Calculated properties

| Compound | Space group | Case | Theory | Result |
|---|---|---|---|---|
| NbMoAs2 | Pc, no. 7 | - | HISS | calculated bandgap energy 0.00 eV |
| CsNa2SbSe4 | I-42m, no. 121 | substitutional phosphorus on the selenium site (P_Se), sublattice concentration 1/16 | PBEsol+D3(BJ) | net spin magnetization integrated over the cell 1 μ_B; highest spin moment of any atom 0.719 μ_B |
| SrAuZn | Pnma | - | PET-OMat-S (machine-learned potential) | cell volume per atom 24.4 Å³/atom |
| Zn3Ga5 | R-3m, no. 166 | substitutional silver on the zinc site (Ag_Zn), sublattice concentration 1/12 | PBEsol | substitution energy E_sub -0.15 eV |
| Rb2Li4Ac2Bi3Sb | Cm, no. 8 | - | SevenNet-l3i5 (machine-learned potential) | formation enthalpy -0.63 eV atom⁻¹ |
| Ti4NbC3N2 | R-3m, no. 166 | neutral niobium-site vacancy (V_Nb), 40-site supercell, all Δμ = 0 relative to the elemental phases | PBEsol | ΔE_f 6.25 eV |
| Ni3Fe4Cu | Cmmm, no. 65 | - | PBEsol | net magnetic moment μ 1.52 μB/atom |
| NiAu5Cu6 | Cmmm, no. 65 | - | PBEsol | formation enthalpy -0.03 eV atom⁻¹ |